First-principles data

MnAl3Ge (P-1)
functional: r2SCAN
maximum local magnetic moment: 3.10 μ_B
μ0M: 0.00 T
absolute DOS spin polarization at EF: 0.00 %
lowest energy among non-FM spin configurations, referenced to FM: -90 meV per magnetic atom

orthorhombic Al1 B3 Ga2 (Immm)
functional: r2SCAN
atomic volume: 14.5 Å3/atom

orthorhombic Ga1 Ge3 N5 (Pna2₁)
functional: r2SCAN
mass per unit volume: 5.35 g cm⁻³
signed distance to the hull of all other phases (positive above): 52 meV per atom
cohesive energy per atom: 4.49 eV atom⁻¹

hexagonal Ag1 Au5 Se3 (P6₃/mcm)
functional: r2SCAN+rVV10
heat of formation: 0.09 eV atom⁻¹

cubic Ba2 O6 Sr1 W1 (Fm-3m)
functional: r2SCAN
heat of formation: -2.97 eV atom⁻¹

monoclinic zirconyl oxalate (C2/c)
functional: r2SCAN+rVV10
magnetic moment per atom: 0.00 μB per atom

orthorhombic B1 Co1 Ni1 (Fmmm)
functional: r2SCAN
mass per unit volume: 8.28 g cm⁻³
signed distance to the hull of all other phases (positive above): 20 meV per atom
cohesive energy per atom: 5.41 eV atom⁻¹
total DOS at the Fermi energy: 0.54 per eV per atom

rhombohedral cobalt monoboride (R-3m), (01-15) face, spin polarisation off
functional: r2SCAN
surface energy σ: 2.25 J m⁻²

orthorhombic dithorium triselenide (Pnma)
functional: r2SCAN
atomic volume: 26.5 Å3/atom

rhombohedral Sb1 Sc1 Se2 (R-3m)
functional: r2SCAN+rVV10
heat of formation: -1.12 eV atom⁻¹

monoclinic Cu2 Mo2 S5 (P2₁/c)
functional: r2SCAN+rVV10
mass per unit volume: 5.13 g cm⁻³

tetragonal Cu1 Sr1 Ti1 (I4/mmm)
functional: r2SCAN
mass per unit volume: 4.05 g cm⁻³
signed distance to the hull of all other phases (positive above): 80 meV per atom
cohesive energy per atom: 3.47 eV atom⁻¹
total DOS at the Fermi energy: 0.80 per eV per atom

cubic beryllium monoxide (Pa-3)
functional: r2SCAN
magnetic moment per atom: 0.00 μB per atom

triclinic Bi1 Co1 O6 Y1 (P-1)
functional: r2SCAN+U+rVV10
maximum local magnetic moment: 0.57 μ_B
μ0M: 0.00 T
lowest energy among non-FM spin configurations, referenced to FM: -6 meV per magnetic atom

orthorhombic C8 Co2 Cu1 Ti8 (Cmme)
functional: r2SCAN
modulus of elasticity in shear: 145 GPa
Young's modulus E: 359 GPa

monoclinic Al1 La2 N5 W1 (P2₁/m)
functional: r2SCAN
mass per unit volume: 6.35 g cm⁻³
signed distance to the hull of all other phases (positive above): 180 meV per atom
cohesive energy per atom: 6.10 eV atom⁻¹

monoclinic Cu1 Pt4 Sb3 (C2/m)
functional: r2SCAN+rVV10
heat of formation: -0.33 eV atom⁻¹

anti-CdCl2-type Cs2O (R-3m)
functional: SCAN
calculated band gap: 1.33 eV
measured: band gap 2.0 eV (approximate)

tetragonal Cu1 Ga1 Pt2 (P4/mmm)
functional: r2SCAN
modulus of elasticity in shear: 79.5 GPa
Young's modulus E: 212 GPa

rhombohedral Mo1 O6 Zn3 (R3)
functional: r2SCAN
atomic volume: 12.9 Å3/atom

ScMo2N3 (Cm)
functional: r2SCAN
magnetic moment per atom: 0.00 μB per atom

monoclinic Au2 Co2 Se5 (P2₁/m)
functional: r2SCAN+rVV10
atomic volume: 20.0 Å3/atom

tetragonal Al2 Be1 N4 Si1 (I-4)
functional: r2SCAN
mass per unit volume: 3.26 g cm⁻³
signed distance to the hull of all other phases (positive above): 39 meV per atom
cohesive energy per atom: 5.83 eV atom⁻¹

cubic In2 La1 Y1 (Fm-3m)
functional: r2SCAN
magnetic moment per atom: 0.00 μB per atom

monoclinic Ag1 Ca1 Lu1 Te3 (P2₁/m)
functional: r2SCAN+rVV10
magnetic moment per atom: 0.00 μB per atom

monoclinic O8 Ti3 W1 (C2/m)
functional: r2SCAN+rVV10
magnetic moment per atom: 0.00 μB per atom

SrPtH3 (Pm-3m)
functional: r2SCAN
atomic volume: 11.2 Å3/atom

hexagonal Ba4 Co1 Fe1 N4 (P6₃/m)
functional: r2SCAN
atomic volume: 23.2 Å3/atom

Pt4Si (Ccce)
functional: r2SCAN
heat of formation: -0.34 eV atom⁻¹

monoclinic O6 Ru1 V1 Y1 (C2)
functional: r2SCAN
heat of formation: -2.44 eV atom⁻¹

cubic Cr3 Zn1 (Pm-3n)
functional: r2SCAN
mass per unit volume: 6.50 g cm⁻³
signed distance to the hull of all other phases (positive above): 153 meV per atom
cohesive energy per atom: 2.87 eV atom⁻¹
total DOS at the Fermi energy: 0.44 per eV per atom

LuTiO3 (Cc)
functional: r2SCAN+U
energy by which the lowest altermagnetic ordering is favored over its best non-AM competitor: 0.0 meV per magnetic atom